Simulation summary

When a surface Al atom (bonded to H and 3 O; 0.6 Å above the adsorbate-free surface's top heavy atom) beside reacted AlHMe2 (split into CH3Al (on O), H (on Al) and CH3 (on Al)) on clean α-Al2O3(0001) (areal coverage of 0.73 per square nanometer) is calculated with PBEsol ΔSCF on r²SCAN+rVV10 geometries (remark: its lab check passed, but had no case like this; its calibration, in a metal, may not carry over; other products may be lower), the Al 2p3/2 BE (vs. E_vac of the adsorbate-free surface, one-point calibration to experiment) is 77.76 eV.